Simulation summary

At the r2SCAN level, Sr2FeO3F (P4/nmm) shows a magnetic moment of 0.68 μ_B/atom.